DFT results

Task: estimate the PBEsol result for the band of the torsion of OH bonded to Si (one mode per cell) at the reacting site after the step O-SiMe3* + ZrCl4 → O-ZrCl3* + SiMe3Cl (earlier: SiMe3(NMe2) binds at O-H and loses NMe2 as HNMe2) on α-cristobalite SiO2(101) with a single-silanol density of 4.9 nm⁻² (cell area 1.6 nm²) (remark: such values missed their lab check in r2SCAN+rVV10; the product may have lower forms).
Answer: harmonic vibrational frequency 532 cm⁻¹